DFT results

We ran r2SCAN+rVV10 on NbSeO₄ (space group #2) and found that its magnetic moment per atom is 0.0 μ_B/atom.

We ran r2SCAN+U+rVV10 on scacchite (manganese dichloride) and found that its largest local moment is 4.50 Bohr magnetons, its saturation magnetization is 0.00 T and its energy gain of the FM state over the most stable alternative spin configuration is -1 meV per magnetic atom.

When the sodium iron sulfide NaFeS₂ (space group #122) is calculated with r2SCAN, the density ρ is 2.60 g/cm^3, the energy above the convex hull of competing phases is -1 meV per atom and the cohesive energy (E_coh) is 3.82 eV/atom.

When the barium ytterbium fluoride Ba₂YbF₆ (space group #64) is calculated with r2SCAN, the formation enthalpy is -4.1 eV/atom.

When the (110) surface of ScNi (space group Pm-3m) (no spin) is calculated with r2SCAN, the work function φ is 3.6 eV.

We ran r2SCAN on the (60-1) surface of VO2(B) (space group C2/m) and found that its work function φ is 5.0 eV. In experiments on VO2 (P21/c), the work function is 4.81 eV.

We ran r2SCAN on Ti2GaSi (space group P4/mmm) and found that its calculated E_gap is 0.0 eV.

When the Ti-V-Mn compound Ti₂VMn (space group #225) is calculated with revTPSS, the cell volume per atom is 14 Å3/atom.

When the lead nickel oxide PbNi₆O₈ (space group #225) is calculated with r2SCAN+U, the cell volume per atom is 10 Å3/atom.

We ran r2SCAN on NiAs-type cobalt monoantimonide and found that its largest local moment is 0.72 Bohr magnetons, its saturation magnetization is 0.00 T, its unsigned degree of spin polarisation at E_F is 0.00 % and its energy gain of the FM state over the most stable alternative spin configuration is -13.7 meV per magnetic atom.

When the (01-15) face of zinc gallium nitride Zn₃GaN₃ (space group #160) is calculated with r2SCAN, the γ_surf is 1.4 J/m^2.

We ran r2SCAN on Y2Ge (space group P-3m1) and found that its density ρ is 4.37 g/cm^3, its energy above the convex hull of competing phases is 300 meV per atom, its cohesive energy (E_coh) is 4.56 eV/atom and its DOS(E_F) is 0.58 per eV per atom.

We ran r2SCAN on the (10-1) surface of NaAlTe2 (space group C2) and found that its γ_surf is 0.1 J/m^2.

When tetragonal perovskite bismuth cobaltate is calculated with r2SCAN+U, the formation enthalpy is -1.3 eV/atom.

We ran r2SCAN on the zinc molybdenum oxide Zn₃MoO₅ (space group #143) and found that its density ρ is 5.76 g/cm^3, its energy above the convex hull of competing phases is 60 meV per atom, its cohesive energy (E_coh) is 4.44 eV/atom and its DOS(E_F) is 0.05 per eV per atom.

When BaYO(BO₃) (space group #174) is calculated with r2SCAN, the density ρ is 4.92 g/cm^3, the energy above the convex hull of competing phases is 49 meV per atom and the cohesive energy (E_coh) is 6.67 eV/atom.

We ran r2SCAN+DMFT at 600 K with a fixed double counting on the strontium nickel phosphide SrNi₅P₃ (space group #63) and found that its magnetic-ion character at the poorer band edge in DMFT, set to 0 if gapless or if a wide band determines the gap is 0.00 %.

When L10 FeNi is calculated with r2SCAN+DMFT at 600 K with a fixed double counting, paramagnetic, the DMFT spectral gap in the paramagnetic state is 0.0 eV, the largest DMFT instantaneous local moment m_inst along the spin quantisation axis is 2.47 Bohr magnetons and the largest long-lived local moment along one axis in paramagnetic DMFT is 2.00 Bohr magnetons.

We ran r2SCAN on YMo2N5 (space group Pmmn) and found that its cell volume per atom is 14 Å3/atom.

When SrLaMnTaO₆ (space group #7) is calculated with HSE06, the calculated smallest valence-to-conduction band separation at the same k-point is 4.18 eV, the density ρ is 7.01 g/cm^3 and the energy above the convex hull of competing phases is -16 meV per atom.

We ran r2SCAN on the yttrium boride Y₄B₃ (space group #63) (remark: the magnetic order is undecided) and found that its magnetic moment per atom is 0.0 μ_B/atom.

We ran r2SCAN on the silver zinc ruthenium oxide Ag₂ZnRuO₄ (space group #15) and found that its density ρ is 7.32 g/cm^3, its energy above the convex hull of competing phases is 9 meV per atom, its cohesive energy (E_coh) is 4.02 eV/atom and its DOS(E_F) is 0.03 per eV per atom.

We ran r2SCAN on β-cobalt monoaluminide and found that its bulk modulus K is 177 GPa. When it is measured, the bulk modulus is 162 GPa (CsCl type).

We ran r2SCAN on the Fe-Pd-Pt compound FePd₂Pt (space group #123) and found that its calculated E_gap is 0.0 eV.

We ran r2SCAN+rVV10 on PtSi₂P₄ (space group #147) and found that its formation enthalpy is -0.4 eV/atom.

We ran r2SCAN on the cobalt titanium tungsten nitride CoTi₂WN₅ (space group #1) and found that its magnetic moment per atom is 0.0 μ_B/atom.

We ran r2SCAN on the actinium iron silicide Ac₂Fe₃Si₄ (space group #63) and found that its largest local moment is 2.42 Bohr magnetons, its saturation magnetization is 0.00 T, its unsigned degree of spin polarisation at E_F is 0.00 % and its energy gain of the FM state over the most stable alternative spin configuration is -61 meV per magnetic atom.

When Sr2YGaO5 (space group P4/nmm) (no spin) is calculated with r2SCAN+U, the cell volume per atom is 14 Å3/atom.

When the tantalum boride Ta₅B₃ (space group #140) is calculated with r2SCAN, the density ρ is 14.82 g/cm^3, the energy above the convex hull of competing phases is 118 meV per atom, the cohesive energy (E_coh) is 7.87 eV/atom and the DOS(E_F) is 0.55 per eV per atom.

We ran r2SCAN+rVV10 on NaAlGe2Se2 (space group R3m) and found that its formation enthalpy is -0.5 eV/atom.

We ran r2SCAN on the cobalt palladium copper germanide CoPd₂CuGe₂ (space group #12) and found that its density ρ is 9.59 g/cm^3, its energy above the convex hull of competing phases is 114 meV per atom, its cohesive energy (E_coh) is 4.28 eV/atom and its DOS(E_F) is 0.32 per eV per atom.

When antifluorite diberyllium carbide is calculated with the RPA on formation and cohesion (on r2SCAN's orbitals), the formation energy E_f at the RPA level is -0.37 eV/atom and the cohesive energy in the random-phase approximation is 4.86 eV/atom. Experimentally, it has a formation enthalpy of -27.06 kcal/mol, or -0.3911 eV/atom (298 K) and a cohesive energy of 5.12 eV per atom (cubic, atomization energy from thermochemical data at 298 K).